Calculated properties

- tetragonal In2SnTe (No. 122): r2SCANh (remark: doubtful) theoretical largest energy gap near the Fermi level 0.394 eV, theoretical highest occupied to lowest unoccupied eigenvalue gap 0.394 eV
- monoclinic Mg4FePt5Pd4 (No. 8), middle pair: EAM (force field) pair binding energy (negative = bound) -0.437 eV
- orthorhombic Zn3Pd5 (No. 65): r²SCAN electronic DOS in a window of about ±0.4 eV centered on the Fermi energy 0.360 states/eV per atom
- tungsten diselenide, Sc_W defect in a sheet, 14.3% Sc: r²SCAN vacuum work function 5.36 eV